Compound  Case  Functional  Remark  Result
hydroxylated α-cristobalite SiO2(101) (single silanols, 4.9 OH/nm²)  reaction O-H* + ZrCp(NMe2)3 → O-Zr(NMe2)3* + CpH (first ligand exchange), periodic cell with a 1.63 nm² cross section  rev-vdW-DF2//r2SCAN+rVV10  not checked against measurements; other bonds change too  reaction energy (from the separated reactants to the separated products) -1.91 eV; reaction energy (from the separated reactants to the adsorbed products, before desorption) -1.49 eV
gaseous RuMeCl  name: chloro(methyl)ruthenium  G0W0@ωB97X-D3(BJ)//ωB97X-D3(BJ)  not checked against measurements; a ground state's spin is unsure  binding energy of occupied level 13 (counted from the highest, with levels of like energy grouped) 14.5 eV; binding energy of occupied level 14 (counted from the highest, with levels of like energy grouped) 22.0 eV; binding energy of occupied level 15 (counted from the highest, with levels of like energy grouped) 23.9 eV